DFT results

According to rev-vdW-DF2, atomic N on the Si/Ti-terminated TiSi(210) surface (axes b < c < a, 1.0 N atoms/nm², most stable site) has a vibrational frequency of N in the fixed host (lowest of three modes) of 418 cm⁻¹, a vibrational frequency of N in the fixed host (middle of three modes) of 497 cm⁻¹ and a vibrational frequency of N in the fixed host (highest of three modes) of 543 cm⁻¹.

According to rev-vdW-DF2, Ni/Si-terminated NiSi(010) with N in a subsurface interstitial position (axes b < a < c, 1.7 N atoms/nm², most stable site 2.15 to 4.3 Å deep) (remark: run without spin, though it may be magnetic) has a vibrational frequency of N in the fixed host (lowest of three modes) of 437 cm⁻¹, a vibrational frequency of N in the fixed host (middle of three modes) of 514 cm⁻¹ and a vibrational frequency of N in the fixed host (highest of three modes) of 693 cm⁻¹.

According to rev-vdW-DF2, interstitial N in the Ru(101̄1) subsurface (1.5 N atoms/nm², most stable site 2.15 to 4.3 Å deep) has a vibrational frequency of N in the fixed host (lowest of three modes) of 424 cm⁻¹, a vibrational frequency of N in the fixed host (middle of three modes) of 535 cm⁻¹ and a vibrational frequency of N in the fixed host (highest of three modes) of 535 cm⁻¹.

At the rev-vdW-DF2 level, N at a subsurface interstitial site of Si-terminated TaSi₂(101̄2) (the most weakly bound atom of an adsorbed layer of 4.9 N atoms/nm² (5 per cell), with the others left on the surface, most stable site 2.15 to 4.3 Å deep) shows a vibrational frequency of N in the fixed host (lowest of three modes) of 336 cm⁻¹, a vibrational frequency of N in the fixed host (middle of three modes) of 637 cm⁻¹ and a vibrational frequency of N in the fixed host (highest of three modes) of 791 cm⁻¹.

According to r2SCAN, an additional N atom in a-Al₆₀Ti₄₀ (in one cell, at the most stable site, with nearby atoms Ti 1.94, Ti 1.98, Ti 2.11, Ti 2.12, Ti 2.14 Å away) (remark: a learned potential made the glass) has a vibrational frequency of N in the fixed host (lowest of three modes) of 299 cm⁻¹, a vibrational frequency of N in the fixed host (middle of three modes) of 430 cm⁻¹ and a vibrational frequency of N in the fixed host (highest of three modes) of 633 cm⁻¹.

At the rev-vdW-DF2 level, the saddle-point configuration for an inward N hop at the Si-terminated PtSi(011) surface (axes b < a < c, 1.3 N atoms/nm², between its most stable site on the surface and that up to 2.37 Å deep) (remark: the saddle leads to a state with a displaced host atom) shows a vibrational frequency of N in the fixed host (lower of two modes across the path) of 318 cm⁻¹ and a vibrational frequency of N in the fixed host (higher of two modes across the path) of 805 cm⁻¹.

At the rev-vdW-DF2 level, N* on Si-terminated IrSi(011) (axes b < a < c, the most weakly bound atom of an adsorbed layer of 5.1 N atoms/nm² (4 per cell), with the others left on the surface, most stable site) (remark: the layer reconstructs the surface, and other reconstructions may be lower; metastable, as a structure with two adatoms bonded lies lower) shows a vibrational frequency of N in the fixed host (lowest of three modes) of 424 cm⁻¹, a vibrational frequency of N in the fixed host (middle of three modes) of 462 cm⁻¹ and a vibrational frequency of N in the fixed host (highest of three modes) of 619 cm⁻¹.

According to rev-vdW-DF2, subsurface interstitial N under the Si-terminated hexagonal MoSi₂(101̄1) surface (the most weakly bound atom of an adsorbed layer of 9.8 N atoms/nm² (7 per cell), with the others left on the surface, most stable site 2.15 to 4.3 Å deep) (remark: the layer reconstructs the surface, and other reconstructions may be lower; a whole plane shifted sideways, so it may depend on the slab's size) has a vibrational frequency of N in the fixed host (lowest of three modes) of 388 cm⁻¹, a vibrational frequency of N in the fixed host (middle of three modes) of 500 cm⁻¹ and a vibrational frequency of N in the fixed host (highest of three modes) of 716 cm⁻¹.